DFT results

O-deficient site (V_O) with added S close to the a-HfO<sub>2</sub>/a-SiO<sub>2</sub> interface, distance from interface 1 into the amorphous HfO<sub>2</sub>: 1.2 Å
functional: r²SCAN
remark: one site in one model; a metastable level in HSE06; the defect moves or rebonds away from this site; includes a wider rearrangement of the stack; the same calculation in HSE06 missed its lab check
(+4/+3) charge transition level above the VBM of amorphous HfO<sub>2</sub>: 2.13 eV